Calculated properties

AgPt<sub>2</sub>B (No. 160) | PBEsol | atomic volume: 14.0 A^3/atom